We ran PBEsol on r2SCAN+rVV10 geometries on a free-standing Hf0.5Zr0.5O2 slab (parent phase: tetragonal P42/nmc, orientation: (101), cation layers: 6) (indexed on a 3.6 × 3.6 × 5.2 Å cell, Hf and Zr in alternate planes, bare, doped with 2 Nd for Hf and 1 O vacancy per 45 Å² cell, dopants in the outermost cation layer) (remark: the same calculation in r2SCAN+rVV10 missed its lab check; the doped film is only metastable; includes the doped film's leaving its phase with the dopants in the middle) and found that its segregation energy from the film's middle (negative if favorable) is -0.513 eV per Nd.